Benchmark for Ta3FeS6 (P6322)

Lattice constant c
- calculated, DFT (PBEsol): 11.44 Å
- expt.: 12.289 Å (ordered 2s-NbS2 superstructure, X-ray powder diffraction)

Lattice constant a
- calculated, DFT (PBEsol): 5.662 Å
- expt.: 5.739 Å (ordered 2s-NbS2 superstructure, X-ray powder diffraction)

Band gap
- calculated, r2SCAN meta-GGA: 0.00 eV
- calculated, rev-vdW-DF2: 0.00 eV
- calculated, DFT (PBE): 0.00 eV
- calculated, DFT (PBEsol): 0.00 eV
- calculated, r2SCAN+rVV10: 0.00 eV
- calculated, r2SCAN+U: 0.00 eV
- calculated, AM05: 0.00 eV
- calculated, HSE06 hybrid DFT: 0.00 eV
- expt.: 0 eV (metallic, no gap)